At the HSE06 hybrid DFT level, AgYS<sub>2</sub> (space group I4<sub>1</sub>/amd) shows a theoretical band gap of 1.7 eV. At the r2SCAN meta-GGA level, TaScPb<sub>2</sub>O<sub>6</sub> (space group R3) shows a density of 8.99 g/cm³, an energy above competing phases of 10 meV/atom and a cohesive energy of 6.04 eV/atom. According to r2SCAN meta-GGA, XeCl2 (space group Ibam) has a volume of 43 Å³/atom. According to Boltzmann equation in PET-MAD, on a structure that the potential relaxed and DFT didn't, LaTlSe<sub>2</sub> (space group P6<sub>3</sub>/mmc) (temperature: 300) has a mean lattice thermal conductivity at 300 K by the Boltzmann equation in a learned potential of 0.97 W/(m K), a lattice thermal conductivity in its best direction at 300 K by the Boltzmann equation in a learned potential of 1.17 W/(m K), a lattice thermal conductivity in its worst direction at 300 K by the Boltzmann equation in a learned potential of 0.58 W/(m K), a ratio of the best direction's lattice thermal conductivity to the worst's at 300 K by the Boltzmann equation in a learned potential of 2.02, a mean lattice thermal conductivity with one isotope of each element at 300 K by the Boltzmann equation in a learned potential of 0.98 W/(m K) and a mean width of the phonons, as a share of their frequency, at 300 K by the Boltzmann equation in a learned potential of 3.6 %. According to r2SCAN meta-GGA, BaPbCl4 (space group Pmc21) has a theoretical band gap of 4.1 eV. At the AMSET (r2SCAN's bands fitted to HSE06's, with spin-orbit coupling) level, ZrNa<sub>2</sub>S<sub>3</sub> (space group C2/m) (temperature: 300, bands: hse06, carriers: holes, doping: 19) shows a mobility of holes at 300 K by AMSET of 13 cm²/(V s), a mobility of holes at 300 K by AMSET along the second-best axis of 16 cm²/(V s), a share of polar phonons in the pure crystal's scattering of holes at 300 K of 96 %, a rate at which polar phonons scatter holes in the pure crystal at 300 K of 128.8 per ps, a mobility with 10¹⁹ holes per cm³ at 300 K by AMSET of 17 cm²/(V s) and a conductivity with 10¹⁹ holes per cm³ at 300 K by AMSET of 28 S/cm. At the HSE06, on the structure from r2SCAN level, Zr<sub>2</sub>GaLu<sub>3</sub>F<sub>20</sub> (space group P1) shows an electronic permittivity in HSE06 of 2.05. According to r2SCAN meta-GGA, Mo<sub>2</sub>BiRbO<sub>8</sub> (space group Pccm) has a formation energy of -2.0 eV/atom.